rev-vdW-DF2 gives an Ir(110) substrate with a pseudomorphic Rh coating (remark: the same calculation in r2SCAN+rVV10 missed its lab check on wetting) an energy per atom to add ML 1, referenced to strain-free bulk metal (negative if wetting) of -0.33 eV, a differential formation energy per atom of monolayer 2 (reference: unstrained bulk metal) of -0.01 eV, a differential formation energy per atom of monolayer 3 (reference: unstrained bulk metal) of -0.01 eV, a γ(1 ML/substrate) − γ(bare substrate), with μ_metal = E_bulk of -0.50 J/m², an average energy per atom to desorb the whole first monolayer as free atoms of 6.44 eV and a burial energy per atom of the first monolayer, below the substrate's top layer of 0.36 eV.

rev-vdW-DF2 predicts that a pseudomorphic Ag overlayer on single-layer MoS₂ (remark: the same calculation in r2SCAN+rVV10 missed its lab check on wetting) has an energy per atom to add ML 1, referenced to strain-free bulk metal (negative if wetting) of 0.79 eV, a differential formation energy per atom of monolayer 2 (reference: unstrained bulk metal) of 0.15 eV, a differential formation energy per atom of monolayer 3 (reference: unstrained bulk metal) of 0.01 eV, a γ(1 ML/substrate) − γ(bare substrate), with μ_metal = E_bulk of 1.46 J/m² and an average energy per atom to desorb the whole first monolayer as free atoms of 1.98 eV.